Relaxed structures from a DFT study of interstitial O near the interface of Al2O3 on 4H-SiC(0001)

They can include metastable forms and reference structures, such as a clean host or a free molecule. Learned potentials proposed many of the starting structures, and made any amorphous part.

A periodic cell (Al50C75H4O82Si75, charge -1, net moment 1 μB), relaxed in r2SCAN:
286
Lattice="11.0974 0 0 -0.4268 11.0892 0 0.2194 0.2714 24.2736" pbc="T T T"
C 8.174 0.781 0.118
C 4.264 4.367 0.092
C 5.587 9.635 0.105
C 10.314 3.058 0.224
C 7.302 3.719 0.214
C 6.491 6.621 0.162
C 3.413 7.46 0.162
C 0.436 8.171 0.217
C 8.684 8.89 0.204
C 2.579 10.438 0.233
C 0.051 0.069 0.282
C 5.164 1.485 0.302
C 2.196 2.3 0.363
C 1.286 5.203 0.377
C 9.453 5.952 0.427
Si 4.724 6.125 0.631
Si 6.876 8.379 0.716
Si 6.477 0.241 0.782
Si 8.595 2.5 0.796
Si 5.59 3.237 0.824
Si 3.932 9.158 0.809
Si 8.992 10.657 0.842
Si 0.446 1.815 0.887
Si 7.714 5.431 0.887
Si 1.711 6.983 0.857
Si 0.87 9.871 0.872
Si 3.482 1.033 0.96
Si 2.638 4.019 0.983
Si 9.9 7.675 0.985
Si 10.698 4.716 1.057
C 4.699 6.092 2.495
C 6.962 8.445 2.619
C 6.462 0.271 2.719
C 8.59 2.509 2.731
C 5.594 3.24 2.739
C 3.851 9.221 2.678
C 9.018 10.656 2.746
C 3.463 1.039 2.811
C 0.482 1.786 2.782
C 2.606 4.001 2.836
C 7.711 5.464 2.787
C 1.762 6.951 2.771
C 9.877 7.687 2.84
Si 5.178 7.889 2.81
C 0.904 9.905 2.768
C 10.708 4.726 2.888
Si 1.752 0.537 3.409
Si 9.86 1.288 3.389
Si 6.878 2.007 3.358
Si 3.905 2.769 3.421
Si 8.978 4.228 3.433
Si 5.978 4.99 3.358
Si 3.079 5.739 3.385
Si 8.138 7.206 3.397
Si 2.205 8.684 3.395
Si 10.29 9.425 3.408
Si 7.311 10.13 3.36
Si 4.331 10.875 3.389
Si 0.906 3.496 3.456
Si 0.064 6.467 3.454
O 5.092 7.454 4.378
C 1.754 0.544 5.307
C 9.865 1.294 5.299
C 6.873 2.018 5.28
C 3.894 2.765 5.316
C 0.91 3.503 5.339
C 8.996 4.242 5.326
C 5.997 4.995 5.298
C 3.064 5.736 5.315
C 0.06 6.467 5.339
C 8.14 7.212 5.309
C 2.203 8.681 5.307
C 10.298 9.429 5.307
C 7.309 10.148 5.284
C 4.316 10.893 5.299
C 5.183 7.968 5.689
Si 6.453 0.289 5.914
Si 3.464 1.04 5.925
Si 0.477 1.775 5.936
Si 8.571 2.515 5.928
Si 5.603 3.263 5.924
Si 2.624 4.007 5.94
Si 10.715 4.736 5.946
Si 7.707 5.483 5.927
Si 1.778 6.955 5.944
Si 9.862 7.702 5.93
Si 0.911 9.907 5.932
Si 9.012 10.656 5.92
Si 6.928 8.459 6.032
Si 3.863 9.215 6.027
Si 4.743 6.194 6.054
C 6.444 0.285 7.815
C 3.461 1.037 7.822
C 0.478 1.771 7.827
C 8.568 2.513 7.825
C 5.606 3.257 7.826
C 2.615 3.993 7.838
C 10.716 4.732 7.835
C 7.728 5.484 7.823
C 1.767 6.946 7.842
C 9.866 7.703 7.82
C 0.909 9.9 7.829
C 9.006 10.653 7.818
C 4.738 6.175 7.93
C 6.895 8.438 7.904
C 3.875 9.187 7.906
Si 8.139 0.783 8.45
Si 5.176 1.53 8.44
Si 10.281 2.998 8.444
Si 10.721 11.128 8.444
Si 2.188 2.271 8.456
Si 7.306 3.771 8.467
Si 4.319 4.464 8.499
Si 1.332 5.219 8.469
Si 9.437 5.983 8.455
Si 6.458 6.695 8.51
Si 3.464 7.437 8.506
Si 0.477 8.171 8.463
Si 8.595 8.932 8.489
Si 5.599 9.663 8.51
Si 2.599 10.418 8.497
C 5.172 1.542 10.319
C 10.267 2.984 10.33
C 9.455 5.998 10.333
C 10.723 11.114 10.333
C 8.116 0.777 10.352
C 2.191 2.276 10.372
C 7.315 3.791 10.39
C 4.32 4.466 10.39
C 1.33 5.203 10.379
C 6.468 6.693 10.398
C 3.453 7.438 10.404
C 0.484 8.16 10.365
C 8.583 8.937 10.363
C 5.585 9.652 10.416
C 2.599 10.426 10.399
Si 0.469 1.759 10.916
Si 8.55 2.499 10.91
Si 8.997 10.657 10.933
Si 6.403 0.295 11.009
Si 3.481 1.066 10.981
Si 5.617 3.255 10.955
Si 2.613 3.994 10.977
Si 10.692 4.725 10.953
Si 4.759 6.205 10.991
Si 1.747 6.915 10.994
Si 9.863 7.717 10.989
Si 6.878 8.417 11.038
Si 3.871 9.164 10.998
Si 0.898 9.881 10.974
Si 7.792 5.528 11.061
H 0.496 1.712 12.391
O 10.597 4.674 12.538
H 4.719 6.175 12.485
O 6.179 0.364 12.643
O 8.423 2.444 12.573
O 5.603 3.192 12.628
O 9.756 7.888 12.646
O 6.918 8.276 12.637
O 0.87 9.683 12.621
O 9.07 10.746 12.568
O 3.623 1.162 12.659
O 2.749 4.013 12.661
O 8.035 5.672 12.699
O 1.818 6.868 12.661
O 3.744 9.263 12.652
Al 4.242 10.848 13.506
Al 3.989 2.905 13.59
Al 8.134 7.432 13.587
Al 9.335 4.154 13.655
Al 2 8.501 13.701
Al 10.174 9.451 13.712
Al 9.564 1.074 13.76
Al 6.901 2.366 13.766
Al 2.543 5.448 13.94
O 10.313 2.656 14.132
O 10.492 11.152 14.415
O 7.962 1.041 14.621
O 7.729 3.778 14.61
O 8.704 8.922 14.635
O 2.704 10.179 14.622
O 5.119 1.944 14.655
O 3.928 4.415 14.743
O 2.875 7.112 14.745
O 0.463 8.761 14.798
O 2.037 1.74 14.873
Al 1.102 11.112 14.885
Al 0.692 2.849 15.048
O 1.254 4.593 14.97
O 9.752 5.268 15.049
O 5.154 10.459 15.147
O 7.607 6.835 15.25
Al 7.925 5.152 15.741
Al 6.68 11.192 15.787
Al 0.121 5.528 15.988
Al 3.824 9.63 16.083
Al 8.131 8.399 16.233
Al 4.735 1.403 16.274
Al 4.436 4.426 16.428
Al 2.839 7.187 16.504
O 10.941 2.426 16.618
Al 0.364 8.636 16.623
O 0.582 10.717 16.617
O 0.976 6.911 16.651
O 6.228 4.408 16.764
O 4.527 8.013 16.834
O 6.397 1.399 16.9
O 2.314 8.91 16.869
O 7.36 10.027 16.899
O 3.469 11.14 17.036
O 4.05 2.807 17.146
O 9.688 8.464 17.158
O 8.885 5.094 17.316
O 3.247 5.557 17.277
Al 0.216 0.988 17.561
O 0.334 4.727 17.639
Al 6.836 2.968 17.702
Al 10.023 3.598 17.745
O 7.272 7.456 17.719
Al 1.906 10.483 17.86
O 8.516 2.656 18.087
Al 5.611 7.787 18.23
O 1.836 1.15 18.355
Al 1.865 5.197 18.416
Al 8.64 6.508 18.363
O 9.628 11.249 18.51
Al 3.274 2.151 18.59
O 0.571 9.08 18.588
Al 7.11 10.327 18.681
O 5.523 9.508 18.868
Al 9.891 9.108 18.982
O 10.63 2.622 19.204
O 2.368 3.588 19.206
O 4.603 1.203 19.446
Al 9.134 1.48 19.392
O 6.145 3.473 19.358
O 9.828 7.254 19.425
O 2.637 10.076 19.387
O 7.361 0.828 19.541
O 5.344 6.473 19.532
O 8.165 9.294 19.59
O 1.667 6.455 19.684
Al 4.281 10.483 19.654
O 8.125 5.523 19.755
Al 1.761 8.422 19.806
Al 6.461 5.133 19.944
Al 0.997 2.85 20.099
Al 5.906 2.052 20.451
O 3.404 8.168 20.5
Al 9.428 6.285 20.919
O 10.201 9.768 20.851
O 1.494 1.372 21.005
Al 4.384 6.924 21.1
O 9.607 1.207 21.192
O 0.656 4.182 21.179
Al 1.494 5.806 21.432
Al 8.552 9.2 21.382
O 4.52 10.342 21.411
Al 11.135 0.286 21.478
O 1.345 9.034 21.496
O 4.385 2.536 21.572
O 3.397 5.459 21.57
O 11.011 6.819 21.744
O 8.29 7.418 21.687
O 7.184 2.346 21.787
O 6.446 5.154 21.768
O 5.726 7.902 21.842
O 7.308 10.375 21.932
O 9.237 4.688 22.009
Al 3.013 9.342 21.981
Al 2.943 1.427 22.103
Al 8.257 0.962 22.382
Al 5.785 9.632 22.439
Al 7.641 3.965 22.525
Al 6.895 6.797 22.532
Al 3.897 4.032 22.578
Al 0.032 8.463 22.569
Al 10.831 4.194 22.739
O 3.429 7.953 22.995
O 2.708 10.943 22.971
O 0.386 0.399 23.128
O 9.436 9.16 23.064
O 2.557 2.793 23.153
O 1.226 5.24 23.217
H 5.353 1.747 23.482
H 9.721 6.271 23.613

A periodic cell (Al50C75H4O82Si75, charge -2), relaxed in r2SCAN:
286
Lattice="11.0974 0 0 -0.4268 11.0892 0 0.2194 0.2714 24.2736" pbc="T T T"
C 8.18 0.782 0.119
C 4.274 4.402 0.138
C 3.403 7.448 0.143
C 5.595 9.653 0.08
C 10.315 3.057 0.23
C 7.305 3.716 0.223
C 6.499 6.617 0.165
C 0.447 8.164 0.231
C 8.703 8.891 0.163
C 0.063 0.072 0.279
C 5.164 1.495 0.307
C 2.6 10.422 0.252
C 2.203 2.301 0.377
C 1.287 5.198 0.386
C 9.456 5.95 0.434
Si 4.744 6.195 0.711
Si 6.882 8.383 0.673
Si 6.475 0.24 0.773
Si 8.595 2.496 0.802
Si 5.591 3.246 0.839
Si 3.981 9.105 0.828
Si 9 10.655 0.833
Si 0.451 1.815 0.893
Si 7.713 5.431 0.89
Si 1.715 6.976 0.866
Si 0.883 9.871 0.874
Si 3.489 1.025 0.966
Si 2.644 4.023 0.997
Si 9.901 7.677 0.985
Si 10.699 4.715 1.064
C 7.061 8.463 2.518
C 4.711 6.127 2.628
C 6.459 0.259 2.719
C 8.589 2.506 2.737
C 5.599 3.239 2.749
Si 5.232 7.933 2.742
C 3.83 9.217 2.699
C 9.026 10.665 2.739
C 3.465 1.04 2.816
C 0.486 1.785 2.789
C 2.605 4.003 2.847
C 7.714 5.464 2.793
C 1.764 6.944 2.777
C 9.892 7.681 2.839
C 0.896 9.903 2.77
C 10.707 4.72 2.895
Si 7.322 10.111 3.342
Si 1.756 0.529 3.409
Si 9.862 1.284 3.386
Si 6.877 1.995 3.357
Si 3.907 2.768 3.42
Si 8.975 4.226 3.436
Si 5.988 4.984 3.378
Si 3.074 5.736 3.407
Si 8.145 7.221 3.385
Si 2.2 8.686 3.396
Si 10.285 9.423 3.402
Si 4.321 10.861 3.39
Si 0.904 3.491 3.457
Si 0.067 6.464 3.45
O 5.677 8.022 4.349
C 1.75 0.537 5.31
C 9.857 1.28 5.302
C 6.869 2.006 5.283
C 3.892 2.755 5.319
C 0.9 3.49 5.343
C 8.992 4.232 5.331
C 6.003 4.99 5.301
C 3.038 5.717 5.321
C 0.053 6.458 5.342
C 8.144 7.208 5.313
C 2.175 8.674 5.312
C 10.287 9.424 5.308
C 7.297 10.127 5.286
C 4.315 10.872 5.302
C 5.133 7.918 5.656
Si 6.45 0.271 5.909
Si 3.463 1.024 5.922
Si 0.468 1.763 5.935
Si 8.566 2.505 5.926
Si 5.603 3.253 5.918
Si 2.611 3.989 5.937
Si 10.709 4.728 5.944
Si 7.713 5.484 5.926
Si 1.763 6.95 5.947
Si 9.855 7.697 5.931
Si 0.895 9.901 5.93
Si 8.995 10.64 5.92
Si 4.718 6.16 6.026
Si 6.885 8.428 6.018
Si 3.843 9.19 6.009
C 6.441 0.277 7.817
C 3.459 1.031 7.823
C 0.475 1.765 7.83
C 8.565 2.507 7.828
C 5.604 3.255 7.824
C 2.612 3.989 7.838
C 10.713 4.727 7.839
C 7.729 5.48 7.827
C 1.76 6.94 7.848
C 9.867 7.699 7.825
C 0.904 9.896 7.832
C 9.005 10.648 7.823
C 4.737 6.189 7.905
C 6.907 8.434 7.91
C 3.87 9.175 7.898
Si 8.135 0.776 8.449
Si 5.174 1.524 8.436
Si 10.278 2.992 8.444
Si 10.717 11.124 8.444
Si 2.186 2.265 8.453
Si 7.306 3.768 8.463
Si 4.319 4.468 8.484
Si 1.328 5.214 8.468
Si 9.436 5.98 8.456
Si 6.462 6.699 8.502
Si 3.458 7.436 8.499
Si 0.474 8.167 8.465
Si 8.595 8.927 8.489
Si 5.6 9.651 8.501
Si 2.597 10.411 8.49
C 5.17 1.54 10.318
C 10.265 2.981 10.334
C 9.454 5.996 10.336
C 10.721 11.112 10.336
C 8.113 0.772 10.354
C 2.191 2.273 10.373
C 7.314 3.787 10.389
C 4.319 4.468 10.379
C 1.327 5.199 10.381
C 6.465 6.688 10.396
C 3.451 7.434 10.401
C 0.483 8.157 10.37
C 8.585 8.934 10.369
C 5.582 9.647 10.415
C 2.598 10.422 10.397
Si 0.468 1.756 10.916
Si 8.546 2.495 10.909
Si 5.615 3.254 10.948
Si 8.995 10.654 10.934
Si 6.4 0.29 11.006
Si 3.48 1.063 10.979
Si 2.613 3.993 10.972
Si 10.69 4.722 10.954
Si 4.757 6.203 10.986
Si 1.746 6.912 10.993
Si 9.861 7.715 10.993
Si 6.876 8.413 11.035
Si 3.869 9.16 10.994
Si 0.897 9.88 10.974
Si 7.79 5.525 11.059
H 0.497 1.711 12.392
O 10.596 4.676 12.54
H 4.713 6.169 12.48
O 6.173 0.357 12.641
O 8.416 2.442 12.573
O 5.599 3.193 12.624
O 6.915 8.27 12.636
O 0.869 9.685 12.622
O 9.065 10.745 12.57
O 3.622 1.161 12.659
O 2.752 4.014 12.657
O 8.035 5.667 12.699
O 1.818 6.867 12.663
O 9.755 7.885 12.652
O 3.738 9.258 12.651
Al 4.237 10.843 13.502
Al 3.988 2.907 13.587
Al 8.132 7.431 13.587
Al 9.329 4.161 13.653
Al 1.999 8.505 13.7
Al 10.168 9.453 13.713
Al 9.558 1.077 13.757
Al 6.897 2.372 13.767
Al 2.542 5.452 13.938
O 10.307 2.66 14.127
O 10.486 11.156 14.414
O 7.957 1.044 14.621
O 7.726 3.783 14.611
O 8.698 8.921 14.636
O 2.702 10.182 14.619
O 5.119 1.952 14.657
O 3.926 4.418 14.744
O 2.876 7.116 14.746
O 0.46 8.768 14.798
O 2.03 1.743 14.866
Al 1.097 11.113 14.884
Al 0.686 2.854 15.042
O 1.252 4.597 14.967
O 9.75 5.268 15.051
O 5.152 10.459 15.144
O 7.603 6.833 15.248
Al 7.922 5.153 15.749
Al 6.675 11.197 15.788
Al 0.12 5.531 15.99
Al 3.824 9.633 16.085
Al 8.122 8.4 16.237
Al 4.732 1.412 16.277
Al 4.434 4.43 16.431
Al 2.837 7.192 16.506
O 10.938 2.438 16.611
O 0.974 6.917 16.644
Al 0.36 8.64 16.626
O 0.577 10.727 16.614
O 6.226 4.408 16.765
O 4.522 8.016 16.841
O 6.395 1.407 16.9
O 2.311 8.917 16.86
O 7.353 10.027 16.895
O 3.467 11.146 17.029
O 4.045 2.812 17.149
O 9.683 8.467 17.155
O 8.887 5.108 17.321
O 3.243 5.56 17.276
Al 0.211 1.003 17.562
O 0.337 4.734 17.64
Al 6.83 2.971 17.718
Al 10.023 3.608 17.748
O 7.259 7.456 17.717
Al 1.902 10.49 17.855
O 8.514 2.674 18.094
O 1.836 1.157 18.346
Al 5.599 7.79 18.251
Al 1.866 5.201 18.426
Al 8.629 6.519 18.374
O 9.609 11.261 18.483
Al 3.272 2.156 18.599
O 0.57 9.078 18.575
Al 7.108 10.33 18.682
O 5.516 9.519 18.863
Al 9.889 9.123 18.98
O 10.64 2.618 19.191
O 2.365 3.593 19.208
O 4.601 1.21 19.45
Al 9.131 1.484 19.394
O 6.134 3.483 19.364
O 9.827 7.258 19.43
O 2.629 10.086 19.382
O 7.365 0.833 19.531
O 5.329 6.488 19.552
O 8.156 9.281 19.578
O 1.666 6.457 19.69
Al 4.275 10.486 19.661
O 8.11 5.535 19.761
Al 1.755 8.431 19.812
Al 6.443 5.148 19.959
Al 0.996 2.856 20.107
Al 5.889 2.07 20.472
O 3.4 8.181 20.492
O 10.196 9.815 20.785
Al 9.425 6.29 20.929
O 1.501 1.381 21
O 9.61 1.228 21.19
O 0.648 4.184 21.183
Al 4.358 6.949 21.163
Al 1.5 5.799 21.443
Al 8.577 9.207 21.373
O 4.522 10.34 21.41
Al 11.137 0.295 21.48
O 1.333 9.045 21.499
O 4.388 2.549 21.583
O 3.393 5.449 21.576
O 11.017 6.816 21.747
O 8.294 7.429 21.698
O 7.186 2.356 21.785
O 6.439 5.157 21.775
O 5.731 7.917 21.851
O 7.333 10.382 21.915
O 9.237 4.693 22.008
Al 3.008 9.348 21.995
Al 2.94 1.434 22.118
Al 8.259 0.971 22.388
Al 5.805 9.655 22.433
Al 7.638 3.975 22.538
Al 6.894 6.802 22.544
Al 3.911 4.048 22.615
Al 0.066 8.432 22.603
Al 10.827 4.194 22.749
O 3.397 7.894 22.955
O 9.496 9.182 23.026
O 2.707 10.943 22.966
O 0.401 0.442 23.125
O 2.568 2.805 23.165
O 1.222 5.238 23.224
H 5.349 1.756 23.488
H 9.717 6.264 23.619

A periodic cell (Al50C75H4O82Si75, charge -2), relaxed in r2SCAN:
286
Lattice="11.0974 0 0 -0.4268 11.0892 0 0.2194 0.2714 24.2736" pbc="T T T"
C 8.182 0.78 0.12
C 4.268 4.365 0.096
C 3.413 7.438 0.13
C 5.598 9.656 0.087
C 10.316 3.054 0.229
C 7.305 3.712 0.223
C 6.5 6.612 0.164
C 0.441 8.163 0.226
C 8.675 8.881 0.211
C 0.056 0.062 0.283
C 5.165 1.485 0.305
C 2.598 10.414 0.253
C 2.198 2.29 0.368
C 1.29 5.196 0.382
C 9.458 5.946 0.431
Si 4.734 6.14 0.643
Si 6.825 8.368 0.748
Si 6.48 0.239 0.776
Si 8.597 2.494 0.802
Si 5.589 3.233 0.83
Si 3.988 9.102 0.828
Si 8.992 10.648 0.842
Si 0.448 1.807 0.89
Si 7.716 5.428 0.888
Si 1.719 6.976 0.859
Si 0.881 9.866 0.876
Si 3.489 1.019 0.963
Si 2.644 4.012 0.985
Si 9.897 7.674 0.99
Si 10.702 4.713 1.062
C 4.697 6.059 2.506
C 6.979 8.447 2.648
C 6.464 0.266 2.722
C 8.592 2.507 2.737
C 5.6 3.231 2.743
Si 5.177 7.881 2.747
C 3.839 9.231 2.697
C 9.018 10.659 2.747
C 3.465 1.042 2.813
C 0.484 1.781 2.787
C 2.603 3.997 2.838
C 7.713 5.463 2.791
C 1.771 6.95 2.773
C 9.883 7.682 2.843
C 0.898 9.902 2.772
C 10.71 4.723 2.893
Si 1.757 0.531 3.407
Si 9.862 1.285 3.387
Si 6.879 2 3.357
Si 3.908 2.769 3.417
Si 8.977 4.228 3.434
Si 5.977 4.982 3.358
Si 3.089 5.732 3.386
Si 0.072 6.466 3.449
Si 8.142 7.21 3.402
Si 2.209 8.691 3.396
Si 10.286 9.423 3.405
Si 7.315 10.124 3.363
Si 4.326 10.871 3.39
Si 0.907 3.491 3.454
O 5.08 7.437 4.354
C 1.757 0.544 5.31
C 9.868 1.294 5.302
C 6.876 2.019 5.284
C 3.897 2.767 5.318
C 0.913 3.502 5.341
C 9 4.242 5.33
C 6.003 4.993 5.3
C 3.063 5.734 5.317
C 0.064 6.466 5.34
C 8.145 7.209 5.314
C 2.202 8.68 5.311
C 10.298 9.429 5.309
C 7.314 10.154 5.29
C 4.319 10.899 5.303
C 5.186 7.975 5.66
Si 6.455 0.291 5.914
Si 3.467 1.041 5.922
Si 0.479 1.775 5.934
Si 8.574 2.515 5.926
Si 5.607 3.264 5.921
Si 2.626 4.008 5.938
Si 10.718 4.736 5.943
Si 7.71 5.483 5.926
Si 1.781 6.955 5.942
Si 9.864 7.701 5.927
Si 0.912 9.906 5.929
Si 9.013 10.657 5.919
Si 4.748 6.204 6.027
Si 6.928 8.461 6.018
Si 3.867 9.216 6.014
C 6.445 0.287 7.82
C 3.463 1.039 7.825
C 0.48 1.771 7.83
C 8.571 2.514 7.828
C 5.607 3.257 7.827
C 2.617 3.994 7.84
C 10.719 4.733 7.837
C 7.731 5.484 7.827
C 1.768 6.946 7.845
C 9.868 7.703 7.821
C 0.91 9.901 7.831
C 9.008 10.654 7.821
C 4.74 6.179 7.918
C 6.895 8.439 7.897
C 3.877 9.187 7.901
Si 8.14 0.784 8.449
Si 5.177 1.532 8.44
Si 10.283 2.999 8.443
Si 10.722 11.129 8.443
Si 2.19 2.272 8.454
Si 7.308 3.771 8.465
Si 4.322 4.469 8.491
Si 1.334 5.22 8.467
Si 9.438 5.983 8.454
Si 6.458 6.697 8.502
Si 3.467 7.439 8.498
Si 0.479 8.171 8.461
Si 8.594 8.931 8.483
Si 5.6 9.664 8.504
Si 2.602 10.418 8.492
C 5.173 1.544 10.321
C 10.268 2.986 10.333
C 9.456 5.999 10.334
C 10.724 11.115 10.335
C 8.117 0.778 10.354
C 2.193 2.277 10.374
C 7.316 3.791 10.392
C 4.321 4.469 10.387
C 1.331 5.204 10.381
C 6.469 6.694 10.395
C 3.454 7.44 10.402
C 0.485 8.161 10.367
C 8.584 8.937 10.361
C 5.586 9.653 10.416
C 2.601 10.427 10.398
Si 0.471 1.76 10.915
Si 8.55 2.5 10.909
Si 8.997 10.657 10.931
Si 6.404 0.296 11.008
Si 3.482 1.067 10.981
Si 5.617 3.257 10.952
Si 2.616 3.996 10.975
Si 10.694 4.727 10.953
Si 4.76 6.207 10.986
Si 1.749 6.917 10.992
Si 9.863 7.718 10.988
Si 6.878 8.418 11.035
Si 3.872 9.165 10.995
Si 0.899 9.883 10.973
Si 7.792 5.53 11.058
H 0.497 1.712 12.391
O 10.596 4.678 12.539
H 4.719 6.176 12.48
O 6.179 0.365 12.643
O 8.422 2.444 12.573
O 5.603 3.195 12.628
O 9.755 7.89 12.647
O 6.918 8.277 12.636
O 0.871 9.686 12.621
O 9.068 10.745 12.567
O 3.624 1.164 12.66
O 2.752 4.016 12.661
O 8.034 5.674 12.698
O 1.82 6.871 12.662
O 3.745 9.264 12.651
Al 4.24 10.848 13.505
Al 3.991 2.909 13.588
Al 8.132 7.432 13.586
Al 9.333 4.157 13.654
Al 1.999 8.506 13.701
Al 10.169 9.454 13.712
Al 9.561 1.076 13.757
Al 6.899 2.368 13.766
Al 2.542 5.452 13.941
O 10.31 2.659 14.129
O 10.487 11.155 14.414
O 7.96 1.043 14.621
O 7.727 3.781 14.609
O 8.7 8.921 14.636
O 2.702 10.179 14.62
O 5.118 1.949 14.657
O 3.927 4.418 14.745
O 2.875 7.115 14.748
O 0.461 8.77 14.799
O 2.03 1.74 14.87
Al 1.096 11.111 14.887
Al 0.689 2.852 15.047
O 1.252 4.595 14.969
O 9.751 5.268 15.049
O 5.153 10.458 15.145
O 7.604 6.834 15.248
Al 7.924 5.153 15.744
Al 6.676 11.196 15.789
Al 0.119 5.53 15.991
Al 3.824 9.632 16.086
Al 8.124 8.4 16.237
Al 4.732 1.411 16.277
Al 4.433 4.43 16.433
Al 2.835 7.191 16.508
O 10.937 2.434 16.614
O 0.971 6.917 16.644
Al 0.358 8.641 16.627
O 0.575 10.724 16.617
O 6.226 4.408 16.765
O 4.521 8.014 16.843
O 6.395 1.406 16.899
O 2.31 8.916 16.864
O 7.355 10.028 16.897
O 3.465 11.145 17.028
O 4.045 2.812 17.15
O 9.683 8.47 17.156
O 8.887 5.103 17.316
O 3.241 5.559 17.278
Al 0.211 1 17.567
O 0.336 4.732 17.64
Al 6.829 2.971 17.717
Al 10.022 3.605 17.748
O 7.259 7.455 17.718
Al 1.902 10.49 17.856
O 8.513 2.67 18.094
O 1.836 1.157 18.348
Al 5.599 7.787 18.253
Al 1.865 5.198 18.428
Al 8.624 6.508 18.372
O 9.615 11.259 18.497
Al 3.274 2.153 18.6
O 0.567 9.076 18.581
Al 7.109 10.328 18.684
O 5.518 9.516 18.865
Al 9.888 9.108 18.985
O 10.636 2.62 19.194
O 2.364 3.59 19.21
O 4.605 1.202 19.442
Al 9.129 1.484 19.396
O 6.131 3.479 19.364
O 9.825 7.248 19.423
O 2.626 10.088 19.385
O 7.362 0.833 19.532
O 5.332 6.486 19.555
O 8.159 9.284 19.581
O 1.662 6.457 19.689
Al 4.274 10.478 19.664
O 8.111 5.52 19.755
Al 1.757 8.427 19.81
Al 6.443 5.143 19.962
Al 0.993 2.853 20.107
Al 5.893 2.059 20.465
O 3.406 8.182 20.482
O 10.193 9.79 20.819
Al 9.424 6.281 20.924
O 1.489 1.373 21.001
O 9.605 1.222 21.191
O 0.647 4.183 21.181
Al 4.356 6.95 21.166
Al 1.493 5.803 21.442
Al 8.562 9.2 21.383
O 4.519 10.34 21.415
Al 11.128 0.289 21.48
O 1.334 9.031 21.496
O 4.377 2.532 21.571
O 3.387 5.447 21.569
O 11.008 6.815 21.745
O 8.288 7.42 21.678
O 7.181 2.353 21.785
O 6.441 5.158 21.777
O 5.73 7.918 21.856
O 7.323 10.383 21.913
O 9.235 4.687 22.007
Al 3.005 9.347 21.991
Al 2.934 1.42 22.112
Al 8.254 0.968 22.391
Al 5.801 9.654 22.442
Al 7.636 3.972 22.538
Al 6.899 6.805 22.543
Al 3.894 4.028 22.589
Al 0.042 8.444 22.593
Al 10.825 4.194 22.747
O 3.398 7.897 22.946
O 2.698 10.935 22.966
O 0.385 0.405 23.126
O 9.45 9.154 23.054
O 2.551 2.79 23.154
O 1.222 5.238 23.221
H 5.351 1.744 23.486
H 9.724 6.266 23.617
